According to collision-limit rate theory on ωB97M-V//ωB97X-D3(BJ), the exchange reaction CuI(g) + SiH(CH3)3(g) → CuH(g) + SiI(CH3)3(g) (remark: not checked against measurements; no saddle was found, and the real rate may be far lower) has a log10 rate constant (upper bound, cm3 molecule-1 s-1, 100 °C, high-P limit) of -18.9, a log10 rate constant (upper bound, cm3 molecule-1 s-1, 200 °C, high-P limit) of -16.9, a log10 rate constant (upper bound, cm3 molecule-1 s-1, 300 °C, high-P limit) of -15.6 and a log10 rate constant (upper bound, cm3 molecule-1 s-1, 400 °C, high-P limit) of -14.7.

According to collision-limit rate theory on PBE0-D3(BJ)//ωB97X-D3(BJ), the exchange reaction ScH2Br(g) + SiH4(g) → ScH3(g) + SiH3Br(g) (remark: not checked against measurements; no saddle was found, and the real rate may be far lower) has a log10 rate constant (upper bound, cm3 molecule-1 s-1, 100 °C, high-P limit) of -30.2, a log10 rate constant (upper bound, cm3 molecule-1 s-1, 200 °C, high-P limit) of -25.8, a log10 rate constant (upper bound, cm3 molecule-1 s-1, 300 °C, high-P limit) of -22.9 and a log10 rate constant (upper bound, cm3 molecule-1 s-1, 400 °C, high-P limit) of -20.8.

According to collision-limit rate theory on PW6B95-D3(BJ)//ωB97X-D3(BJ), the gas-phase ligand exchange NbH2Cl3 + BH3 → NbH3Cl2 + BH2Cl (remark: not checked against measurements; no saddle was found, and the real rate may be far lower; the pair may be trapped as a complex) has a log10 rate constant (upper bound, cm3 molecule-1 s-1, 100 °C, high-P limit) of -13.3, a log10 rate constant (upper bound, cm3 molecule-1 s-1, 200 °C, high-P limit) of -12.4, a log10 rate constant (upper bound, cm3 molecule-1 s-1, 300 °C, high-P limit) of -11.7 and a log10 rate constant (upper bound, cm3 molecule-1 s-1, 400 °C, high-P limit) of -11.2.

According to collision-limit rate theory on ωB97M-V//ωB97X-D3(BJ), the gas-phase ligand exchange Hf(N(CH3)2)4 + Zn(C2H5)2 → Hf(N(CH3)2)3(C2H5) + Zn(N(CH3)2)(C2H5) (remark: not checked against measurements; no saddle was found, and the real rate may be far lower) has a log10 rate constant (upper bound, cm3 molecule-1 s-1, 100 °C, high-P limit) of -18.8, a log10 rate constant (upper bound, cm3 molecule-1 s-1, 200 °C, high-P limit) of -16.7, a log10 rate constant (upper bound, cm3 molecule-1 s-1, 300 °C, high-P limit) of -15.2 and a log10 rate constant (upper bound, cm3 molecule-1 s-1, 400 °C, high-P limit) of -14.2.

At the collision-limit rate theory on PBE0-D3(BJ)//ωB97X-D3(BJ) level, the gas-phase protolysis Al(CH3O)Cl2 + CH3OH → Al(CH3O)2Cl + HCl (remark: the same calculation in ωB97M-V missed its lab check on rates; no saddle was found, and the real rate may be far lower; the pair may be trapped as a complex) shows a log10 rate constant (upper bound, cm3 molecule-1 s-1, 100 °C, high-P limit) of -14.0, a log10 rate constant (upper bound, cm3 molecule-1 s-1, 200 °C, high-P limit) of -13.3, a log10 rate constant (upper bound, cm3 molecule-1 s-1, 300 °C, high-P limit) of -12.8 and a log10 rate constant (upper bound, cm3 molecule-1 s-1, 400 °C, high-P limit) of -12.5.

At the collision-limit rate theory on CCSD(T)//ωB97X-D3(BJ) level, the gas-phase abstraction pathway from MoO2Br2 + GeH3 to MoO2Br + GeH3Br (remark: not checked against measurements; no saddle was found, and the real rate may be far lower) shows a log10 rate constant (upper bound, cm3 molecule-1 s-1, 100 °C, high-P limit) of -9.6, a log10 rate constant (upper bound, cm3 molecule-1 s-1, 200 °C, high-P limit) of -9.5, a log10 rate constant (upper bound, cm3 molecule-1 s-1, 300 °C, high-P limit) of -9.5 and a log10 rate constant (upper bound, cm3 molecule-1 s-1, 400 °C, high-P limit) of -9.5.

According to collision-limit rate theory on CCSD(T)//ωB97X-D3(BJ), the gas-phase protolysis In(OH)2Cl + H2O → In(OH)3 + HCl (remark: the same calculation in ωB97M-V missed its lab check on rates; no saddle was found, and the real rate may be far lower) has a log10 rate constant (upper bound, cm3 molecule-1 s-1, 100 °C, high-P limit) of -21.1, a log10 rate constant (upper bound, cm3 molecule-1 s-1, 200 °C, high-P limit) of -18.6, a log10 rate constant (upper bound, cm3 molecule-1 s-1, 300 °C, high-P limit) of -17.0 and a log10 rate constant (upper bound, cm3 molecule-1 s-1, 400 °C, high-P limit) of -15.8.